First-principles data

Formula	Symmetry	System	Method	Calculated E_gap [eV]
K2NaCdF6	I4/m	(100) surface, 6.0 Å film	r²SCAN+SOC	0.00